r²SCAN with the coupling to phonons gives monoclinic Ag₅Al₆ (C2/m, No. 12) (spin-orbit: if heavy) a Sommerfeld coefficient γ in r2SCAN, with any correction for spin-orbit coupling of 10.51 mJ/(mol K²).